DFT results

MoVC2 (space group P-3m1)
functional: DFT-PBE
density of states within about 0.2 eV of the Fermi energy: 0.730 states/eV per atom
Fermi-surface average of vF: 3.107 10⁵ m/s